Simulation summary

crystal, system, functional, remark, result
amorphous InGaZnO4 quenched at 3 K/ps, "O atom (bonded to 1 In and 2 Ga; to 1 In, 2 Ga and 1 Zn without the defect; 3.01 Å from the defect) at an O vacancy (charge 0; the missing O was bonded to 1 In, 1 Ga and 2 Zn; nearest metals In at 1.5 Å, Ga at 1.8 Å, Zn at 2.2 Å, Zn at 2.7 Å and Ga at 3.5 Å)", LAK on r2SCAN geometries, such values missed their lab check; a learned potential made the glass; includes a lasting rearrangement of the glass, ¹⁷O NMR quadrupolar coupling parameter C_Q -3.21 MHz
"In-Ga-Zn oxide (amorphous, 2:1:2 metal atomic ratio)", "O atom (bonded to 3 In; 3.94 Å from the defect) at interstitial H (charge +1; as a hydroxyl; nearest metals Ga at 2.4 Å, In at 2.4 Å, In at 2.7 Å, Zn at 2.8 Å and Zn at 3.0 Å)", r²SCAN, such values missed their lab check; a learned potential made the glass, ¹⁷O NMR quadrupolar coupling parameter C_Q 4.97 MHz; quadrupolar asymmetry 0.23